1. InCu<sub>3</sub> (I4/mmm, No. 139): r²SCAN lowest optical-branch frequency at the BZ center (negative for an imaginary mode) 104.9 cm^-1, phonon contribution to the basal-plane electrical resistivity at 300 K 4.213 μΩ cm, 300 K lattice-scattering resistivity along c 4.823 μΩ cm, dimensionless electron–phonon coupling λ<sub>el</sub>-ph 0.305, electron MFP at 300 K 18.24 nm